First-principles data

r²SCAN+rVV10 run on Pm-3m ScAl3(110) on I41/amd ScVO4(101) (remark: this method failed a lab check: work of separation) finished: work per unit area to separate the interface into two free surfaces = 1.53 J/m2
r²SCAN+rVV10 run on Pm-3m KMgF3(100) on P4mm BaTiO3(100) finished: work per unit area to separate the interface into two free surfaces = 1.88 J/m2, shortest interfacial contact distance = 2.02 Å, interface dipole Δ = 1.58 eV
r²SCAN+rVV10 run on cubic TiC(100)/β-Mo2N(001) interface finished: work per unit area to separate the interface into two free surfaces = 4.73 J/m2, shortest interfacial contact distance = 2.08 Å, ΔΦ (TiC relative to Mo2N) = 0.84 eV
r²SCAN+rVV10 run on tetragonal PbClF(001)/tetragonal CdZnTe2(001) [zincblende (100)] interface finished: work per unit area to separate the interface into two free surfaces = 0.20 J/m2, shortest interfacial contact distance = 2.78 Å, interface dipole Δ = -0.42 eV